Calculated properties

- amorphous Ga2O3 (a-Ga2O3), Ga atom (neighbours O at 1.85, 1.91, 1.93 and 2.06 Å; H at 1.63 Å; nearest metal Ga at 2.92 Å; 1.63 Å from the defect) at an O vacancy holding two H (charge +2; as one H on metal and a hydroxyl; the missing O was bonded to 3 Ga; nearest metals Ga at 1.8 Å, Ga at 1.9 Å, Ga at 2.2 Å, Ga at 2.8 Å and Ga at 2.9 Å): LAK ΔSCF on r²SCAN geometries (remark: not checked against measurements; a learned potential made the glass; without the cell's charged background, about 0.2 eV higher per unit of positive charge) Ga 2p core-level binding energy shift relative to the Ga average in the defect-free film 0.29 eV
- tricarbonyl(2,3-dimethylbutadiene)ruthenium adsorbed on hydroxylated monoclinic HfO2(-111), with 2.3 terminal OH and 2.3 bridging OH per nm², intact molecule, surface coverage 0.76 nm^-2: r²SCAN+rVV10 slab deformation energy 0.12 eV, molecular deformation energy on adsorption 0.05 eV, interaction energy of the deformed adsorbate and surface -1.29 eV, nonlocal dispersion component of E_ads -0.61 eV
- (110)/(110) interface of body-centered cubic molybdenum and CsCl-type OsAl, lowest layer listed first, 4 and 2 surface cells matched, strain within 2.6%, close-packed rows parallel: r²SCAN + Landauer transport (remark: this method missed its lab check on sharp joins of pure metals; an idealized interface) RA 2.83 fΩ m², average electron reflection coefficient, incident from the bottom Mo 77.6 %, mean reflection probability, electrons incident from upper OsAl 78.5 %, Landauer conductance per unit cross-sectional area 0.2759 ×10¹⁵ S/m²
- reaction NH3* + I* → NH2* + HI* on TiN(100): non-spin-polarized r²SCAN+rVV10//rev-vdW-DF2 (remark: the same calculation in rev-vdW-DF2 missed its lab check; these minima needn't be the lowest) forward barrier height from the neighbouring reactant-side minimum to the transition state 2.515 eV, reverse activation energy relative to the adjacent product-side local minimum 0.007 eV
- polar orthorhombic (Pca21) ZrO2 with Y on 6.25% of the cation sites and compensating vacancies on 1.56% of the O sites, with the dopants filling adjacent cation planes in turn, normal to the polar phase's b axis, stress-free, Zr30Y2O63 cell, uniform polarization reversal with the polar and spacer layers swapping roles: r²SCAN+rVV10 (remark: this method missed its lab check; real films switch at far lower fields) Ec (intrinsic, max. path slope, forward) 7.5 MV/cm, backward intrinsic coercive field (maximum-slope estimate from the switching path) 6.6 MV/cm
- an extra La atom in amorphous Si3N4, mean over cells' lowest sites: DD-PBE0 on r²SCAN geometries (remark: not checked against measurements; a learned potential made the glass; the guest binds to a flaw of the glass in some cells; a charge between them is left out, as it didn't stay on the guest) (3+/1+) charge transition level above the VBM 1.89 eV
- alpha-Al2O3 (space group R-3c), In on Al's site, neutral, 1e20 defects/cm³, 300 K, relaxation-time approximation: HSE06 (partly with r²SCAN force constants) + T-matrix and Boltzmann transport (remark: the same calculation in r2SCAN missed its lab check) phonon frequency at 50% cumulative lattice thermal conductivity 4.8 THz, phonon mean free path (MFP) at which cumulative κ reaches 50% of the total 37 nm
- bare (010) surface of NiSi (space group Pnma, b < a and b < c), surface Ni atom (bonded to H and 5 Si, and to Si of the adsorbate; 0.2 Å above the adsorbate-free surface's top heavy atom) beside intact adsorbed SiH3, adsorbed at an areal density of 0.89/nm²: r²SCAN+rVV10 (remark: the thin slab distorts; the surface is metastable, as it has a lower form; at best metastable, as a reacted form is lower) nickel–hydrogen bond length 1.60 Å, d_min(Ni–Si) 2.31 Å, length of the longest nickel–silicon bond 2.65 Å, d(Ni–Si_ads) 2.31 Å
- elementary step CHOH* + * → COH* + H* on Al3Ta(110) with Al termination: RPBE//rev-vdW-DF2 forward activation barrier from the adsorbed reactant 0.96 eV
- reduced-density amorphous InGaZnO4 (ρ = 5.53 g cm⁻³), O atom (bonded to 2 In and 1 Ga; 3.28 Å from the defect) at an O vacancy holding one H (charge -1; as H on metal; the missing O was bonded to 1 In and 2 Ga; nearest metals Ga at 1.6 Å, In at 2.3 Å, Ga at 2.6 Å, Zn at 3.5 Å and Ga at 3.5 Å): LAK on r²SCAN geometries (remark: such values missed their lab check; a learned potential made the glass; metals trap two of the electrons, and in HSE06 such forms are almost never as stable as charge +1; includes a lasting rearrangement of the glass) nuclear quadrupole coupling constant C_Q of ¹⁷O 4.55 MHz
- amorphous SiO2 with 4.1 OH per nm², reaction O-[C4H12NSi]* + Hf(NO3)4 → O-Hf(NO3)3* + [C4H12NSi]NO3 at a full inhibitor layer of bis(dimethylamino)dimethylsilane (bound by SiMe2(NMe2)2 + H* → SiC4H12N* + C2H7N; 2.1 per nm²), less one molecule per cell,, 1.45 nm² cell, gas at 10 Pa: transition-state theory on HSE06-D3(BJ)//r²SCAN+rVV10 (remark: not checked against measurements; one patch of a glass that a learned potential made; the reference layer relaxed to a lower form; the slab has a lower form; with estimated vibrations) lg(k/s⁻¹) for the reaction starting from the adsorbed state, 250 °C -9.9
- the reaction AlO* → Al* + O* on Mo(321): harmonic transition-state theory on rev-vdW-DF2 (remark: this method missed its lab check on barriers) log10(k1/s⁻¹), forward step, T = 200 °C 4.9, log10(k1/s⁻¹), forward step, T = 300 °C 6.3, log10(k1/s⁻¹), forward step, T = 400 °C 7.3, log₁₀(k_−1/s⁻¹), reverse step, per site with θ = 1 for each reacting adsorbate, T = 300 °C 7.5
- initially bare RuAl(110), after adsorbing 8.0 I per nm², reaction I(g) → I(surface), 1.00 nm² cell: r²SCAN+rVV10 (remark: this method missed its lab check; r2SCAN+rVV10's magnetism here may be an artefact) mean ΔE_rxn from zero up to this coverage -2.92 eV
- gas-phase reaction LiF → Li + F: a collision-limit estimate on CCSD(T)//PBE0-D3(BJ) (remark: not checked against measurements) log10 of the upper limit to the high-pressure-limit rate constant (s⁻¹) at 200 °C -47.4, log10 of the upper limit to the high-pressure-limit rate constant (s⁻¹) at 300 °C -36.4, log10 of the upper limit to the high-pressure-limit rate constant (s⁻¹) at 400 °C -28.7
- TS for gas-phase activation of CH3CH2I by RhCl(PF3) via oxidative addition to form Rh(C2H5)ClI(PF3), triplet PES: ωB97X-D3(BJ) absolute value of the imaginary frequency 242 cm-1, r_Rh–H (extra reactant–reactant bond) 1.84 Å, Mayer bond order of the extra rhodium–hydrogen bond connecting the two reactant fragments 0.27, net Hirshfeld charge on the first reactant moiety -0.05 e, total spin population on the atoms of the first reactant 1.69
- gaseous 1,2,4-triazole, N atom (bonded to H, C and N), isolated gas-phase molecule: PBEsol ΔSCF on r²SCAN+rVV10 geometries N 1s binding energy (referenced to the vacuum level, calibrated to one measured line) 407.70 eV, N 1s binding energy shift relative to N bonded to 3 H in gas-phase NH3 2.18 eV
- β-Si3N4, Zn at the Si position, charge 0, spin 1, about Cs symmetry, nucleus: Si with 4 N at 1.66 to 1.76 Å, 3.52 Å from the atom with the most spin, mean of 2 alike: PBEsol on HSE06 geometries local spin population from Voronoi analysis 0.003 electrons
- wurtzite ZnO, Y at the Zn position, charge +1, atom: O with 3 Zn at 2.00 Å and 1 Y at 2.15 Å, 2.2 Å from the defect: r²SCAN ΔSCF (remark: such values missed their lab check) O 1s core-level shift relative to the perfect crystal 0.55 eV, initial-state term of ΔEB(O 1s) (defective minus perfect crystal) 0.50 eV, screening contribution to the O 1s binding-energy shift with respect to the pristine crystal 0.05 eV
- gas-phase reaction SiH(CH3)3 + HCl → SiCl(CH3)3 + H2: PW6B95-D3(BJ)//ωB97X-D3(BJ) (remark: the same calculation in ωB97M-V missed its lab check on activation energies) enthalpic barrier at 298 K from infinitely separated reactants along the singlet reaction path 118.6 kJ mol⁻¹
- vapor-phase elimination of atomic H from TaH3 to give TaH2: PBE0-D3(BJ)//ωB97X-D3(BJ) (remark: not checked against measurements; a ground state's spin is unsure) bond dissociation energy (BDE) at 0 K 3.06 eV
- Y2Pt (space group Pnma), crystal structure from r2SCAN, cell edges b, a, c in order of increasing length: LAK + Boltzmann transport with a constant mean free path (remark: the same calculation in r2SCAN missed its lab check; so anisotropic that a polycrystal's value can lie far from the mean) ordinary RH at 295 K (H ∥ a, low-field limit, negative if electron-like) -1.69 ×10⁻¹⁰ m³/C, ordinary RH at 295 K (H ∥ b, low-field limit, negative if electron-like) -5.71 ×10⁻¹⁰ m³/C, ordinary Hall resistivity per unit field ρH/B at 295 K for weak B along c (negative for electron-like conduction) 3.90 ×10⁻¹⁰ m³/C, ordinary Hall coefficient R0 in the weak-field limit at 295 K, averaged over directions (negative for electron-like carriers) -1.17 ×10⁻¹⁰ m³/C
- solid Cr(CH2SiMe3)4 (CH2SiMe3 has SMILES C[Si](C)(C)[CH2-]), molecular crystal in C2/c with Z = 2 in the primitive cell, ordered approximant of a disordered structure: rev-vdW-DF2 crystal density 1.076 g cm⁻³, cell edge length parallel to the unique axis 8.888 Å
- otherwise clean 2×1-reconstructed Si(001) with one Sb atom at the closest like top site that shares no bond with the site, reaction H* + H* → H2(g) (recombinative desorption) at the two atoms of one dimer (Si-H and Si-H), surface supercell of 2.36 nm²: RPBE//r²SCAN+rVV10 (remark: r2SCAN+rVV10 missed its lab check on barriers) energy barrier 2.43 eV, Ea,rev (from adsorbed products) 0.68 eV
- fcc Ca (space group Fm-3m): RPBE unit-cell edge length a 5.621 Å [measured: a = 5.56 Å (fcc, X-ray diffraction)]
- bare CoSi2(111) slab whose topmost trilayer is Si–Co–Si, O atom (in C4H10AlO; bonded to C and Al, and to Si of the surface) of reacted AlMe2(OiPr) (split into C4H10AlO (on Co and Si) and CH3 (on Si)), adsorbed at an areal density of 0.91/nm²: r²SCAN ΔSCF on r²SCAN+rVV10 geometries (remark: not checked against measurements; other products may be lower) core-level O 1s binding-energy shift (relative to O bonded to C and Al in gaseous AlMe2(OiPr), after adding the adsorbate-free surface's work function) 0.89 eV, initial-state part of the O 1s shift (relative to O bonded to C and Al in gaseous AlMe2(OiPr), after adding the adsorbate-free surface's work function) 3.42 eV, final-state (screening) part of the O 1s shift (relative to O bonded to C and Al in gaseous AlMe2(OiPr), after adding the adsorbate-free surface's work function) -2.53 eV
- oxygen interstitial (O_i) in amorphous In-Ga oxide with In:Ga = 2:1, at a site where it rests at charge 0 as a peroxide ion, with O bonded to In at 2.12 Å, In at 2.19 Å, and O bonded to In at 2.22 Å, In at 2.25 Å, In at 2.35 Å, Fermi level at the conduction band minimum, against ½O2: HISS (remark: a learned potential made the glass; not checked against measurements, and a related check on crystals missed; a single hole may be bound too weakly; one site in one model) formation energy at charge -1 0.42 eV
- amorphous In-Ga-Zn-O (In:Ga:Zn = 2:1:1), O atom (neighbours Zn at 1.95 Å (which has 4 O), Zn at 2.01 Å (4 O), In at 2.04 Å (4 O), Zn at 2.34 Å (5 O); 3.06 Å from the defect) at an O vacancy (charge 0; the missing O was bonded to 3 In and 1 Zn; nearest metals Zn at 1.7 Å, In at 2.1 Å, In at 2.1 Å, In at 2.6 Å and In at 3.5 Å): HSE06 ΔSCF on r²SCAN geometries (remark: not checked against measurements; a learned potential made the glass) O 1s core-level binding energy shift relative to the O average in the defect-free film -0.08 eV
- formation of the GeH2F⁺/F⁻ ion pair in electron collisions with free GeH2F2 molecules: CCSD(T)//ωB97X-D3(BJ) (remark: not checked against measurements) thermodynamic threshold energy at 0 K 10.49 eV
- gas-phase reaction ZnMe(OtBu) → ZnMe + OtBu: r²SCAN-D4//PBE0-D3(BJ) (remark: not checked against measurements) bond dissociation energy at 298 K (as an enthalpy) 355.7 kJ mol⁻¹
- Hf0.5Zr0.5O2:Sb (12.5 cat%) in the monoclinic P21/c phase with compensating V_O on 3.12% of sites, fully relaxed Hf14Zr14Sb4O62 supercell, one special quasi-random structure: DFT (PBEsol) εr^S (static, mean) 22.5, minimum principal static dielectric constant (clamped, constant strain) 18.4, middle eigenvalue of the static dielectric tensor at fixed strain 22.6, largest principal static relative permittivity ε^S 26.5
- CH2NH2/β-Mo2N(001) (mixed Mo/N termination): rev-vdW-DF2 (remark: the program warned about an electronic state) closest C(ads)–Mo(surf) contact 2.23 Å, closest N(ads)–Mo(surf) contact 2.24 Å, d_C–H of the adsorbed species 1.10 Å, d_C–N of the adsorbed species 1.51 Å, d_N–H of the adsorbed species 1.02 Å
- pseudomorphic Al on Ta(110), 2 monolayers: r²SCAN+rVV10 electronic work function (EWF) 4.44 eV, shortest adlayer–Ta(substrate) interatomic distance, first adlayer 2.78 Å, Bader charge per atom in the first layer -0.05 e, absolute Hirshfeld spin moment per atom of the top layer 0.00 μB